BaAgSi [P213], (001) surface, 6.8 Å film / r2SCAN / mean nearest-neighbour (NN) spacing: 2.746 Å / film thickness (nucleus to nucleus): 5.800 Å / shortest nearest-neighbor distance: 2.403 Å